Computed values

| Formula | Space group | Functional | Heat of formation [eV/atom] |
|---|---|---|---|
| Nb16Co16GaGe15 | P-42m | PBEsol | -0.56 |